With DFT-r2SCAN, we obtain for the a-Ca$_{2}$Y$_{2}$O$_{5}$/4H-SiC interface (remark: a learned potential made the glass) a ρ (insulator) of 3.92 g/cm³ and an ion-clamped dielectric constant of the insulator of 3.49.
With DFT-r2SCAN, we obtain for the a-Al$_{0.9}$Zn$_{0.1}$O$_{1.45}$/GaN interface (remark: a learned potential made the glass) a ρ (insulator) of 2.90 g/cm³ and an ion-clamped dielectric constant of the insulator of 2.59.